First-principles data

crystal & case & functional & remark & result \\
\hline
In(NH2)2(NH3)–NHIn(NH2)2(NH3) + H3O⁺(aq) (In–N acid hydrolysis, InN cluster model) & 3 additional explicit water molecules, 1 M etchant, hydrolysis & LC-ωPBE-D3(BJ)/SMD//B3LYP-D4 & this method missed its lab check; the metal has fewer neighbors than in many solids, so may react far more easily than its film; the metal may hold too few waters; ωB97M-V's barriers on metals are below measured ones; forms with a further bridge, which can be much lower, were left out & Gibbs energy barrier at 25 °C (largest rise from the reactants or any minimum reached first) 79.1 kJ/mol; log10 of the Eyring rate per bond in s⁻¹ (25 °C, 1 mol/L of etchant) -1.1 \\
NH3 attack on a WO2(OH)-OWO2OH cluster representing WO3 with W–O bond rupture in aqueous medium & 1 M etchant, 3 more waters treated explicitly, bond from the metal to the incoming group forms first & r2SCAN-D4/SMD//B3LYP-D4 & this method missed its lab check; the metal has fewer neighbors than in many solids, so may react far more easily than its film; the metal may hold too few waters; ωB97M-V's barriers on metals are below measured ones; forms with a further bridge, which can be much lower, were left out & Gibbs energy barrier at 25 °C (largest rise from the reactants or any minimum reached first) 62.4 kJ/mol; log10 of the Eyring rate per bond in s⁻¹ (25 °C, 1 mol/L of etchant) 1.9 \\
H3PO4 attack on a NbO(OH)2-ONbO(OH)2 cluster representing Nb2O5 with Nb–O bond rupture in aqueous medium & alternative path (not the lowest found) with the incoming ligand adding to the metal first, 3 extra explicit waters, 1 M etchant & LC-ωPBE-D3(BJ)/SMD//B3LYP-D4 & this method missed its lab check; rough, as a constrained structure stands in for a saddle; the metal has fewer neighbors than in many solids, so may react far more easily than its film; the metal may hold too few waters; ωB97M-V's barriers on metals are below measured ones; forms with a further bridge, which can be much lower, were left out & Gibbs energy barrier at 25 °C (largest rise from the reactants or any minimum reached first) 42.5 kJ/mol \\
cleavage of the Si-H bond of SiH2(GeH3)-H (a cluster model of SiGe) by F⁻ with NH4⁺ in aqueous solution & extra explicit H2O: 3, etchant: 1 mol/L, preassociated, mechanism: associative & ωB97M-V/SMD//B3LYP-D4 & this method missed its lab check & Gibbs energy barrier at 25 °C (largest rise from the reactants or any minimum reached first) 95.0 kJ/mol; log10 of the Eyring rate per bond in s⁻¹ (25 °C, 1 mol/L of preassociated etchant) -3.8 \\